DFT results

Formula & System & Theory & Remark & Result \\
\hline
heavily selenium-doped SiGe (F-43m, 1.5×10²¹ dopant atoms/cm³ on 6.25% of the silicon sites) & ordered alloy, periodic neutral dopants on -43m-symmetry sites, pristine r2SCAN cell, no SOC & LAK on r²SCAN geometries & not checked against measurements; its carriers are neither clearly free nor bound; the conduction band edge is ill-defined & ΔE of the lowest split CBM level (doped minus undoped) -0.385 eV; spectral weight of the lowest level of the split conduction band edge 50 %; energy of the second-lowest split conduction-band-edge level in the doped crystal relative to the undoped edge 0.149 eV; unfolded spectral weight of the second-lowest component of the split conduction band minimum 44 % \\
2H-WSe2 (P63/mmc) with Sn on 4.17% of the W sites (6.7×10²⁰ cm⁻³) & bulk layered crystal, periodic array of neutral dopants, at the undoped r2SCAN+rVV10 lattice, site symmetry -6m2, no spin-orbit coupling & r²SCAN on r²SCAN+rVV10 geometries & not checked against measurements; another form is close in energy, and other methods may prefer it & change in energy on doping of the lowest minority-spin level arising from the splitting of the conduction band edge -0.112 eV; spectral weight carried by the lowest level split from the bottom of the conduction band, for minority spin 28 %; ΔE on doping, 2nd-lowest split CBM level (minority spin) 0.025 eV; minority-spin spectral weight of the second-lowest level of the split conduction band edge 34 %; minority-spin ΔECB of the third-lowest split conduction band edge level on doping 0.273 eV; minority-spin spectral weight of the third-lowest level of the split bottom of the conduction band 16 % \\
P-4m2 phase of GaAlAs2 in which carbon substitutes for 12.5% of the gallium atoms (1.4×10²¹ dopants per cm³) & ordered alloy supercell, periodic charge-neutral doping, pristine r2SCAN lattice constants, SOC not included & DFT (r2SCAN) & not checked against measurements; its carriers are neither clearly free nor bound; the conduction band edge is ill-defined & ΔE of the lowest split CBM level (doped minus undoped) -0.977 eV; spectral weight of the lowest level of the split conduction band edge 30 %; energy of the second-lowest split conduction-band-edge level in the doped crystal relative to the undoped edge -0.095 eV; unfolded spectral weight of the second-lowest component of the split conduction band minimum 46 %; 3rd-lowest CBM sublevel shift (doped minus undoped) 0.693 eV; spectral weight of the third-lowest level into which the conduction band edge splits 13 % \\
F-43m AlP containing 3.8×10²⁰ cm⁻³ of O_P defects (1.56% of P sites) & neutral dopants in a periodic supercell, lattice constants fixed at the undoped r2SCAN values, 3m site symmetry, without SOC & DFT (r2SCAN) & not checked against measurements & change in energy on doping of the lowest minority-spin level arising from the splitting of the conduction band edge -0.180 eV; spectral weight carried by the lowest level split from the bottom of the conduction band, for minority spin 20 %; ΔE on doping, 2nd-lowest split CBM level (minority spin) 0.023 eV; minority-spin spectral weight of the second-lowest level of the split conduction band edge 66 %; minority-spin ΔECB of the third-lowest split conduction band edge level on doping 0.309 eV; minority-spin spectral weight of the third-lowest level of the split bottom of the conduction band 13 % \\